Computed values

When WOCl* on W(110) is calculated with rev-vdW-DF2, the d_min(W_ads-W_surf) is 2.56 angstrom, the closest Cl(ads)–W(surf) contact is 2.63 angstrom, the closest O(ads)–W(surf) contact is 1.99 angstrom, the r(W–Cl) within the adsorbate is 2.38 angstrom and the r(W–O) within the adsorbate is 1.87 angstrom.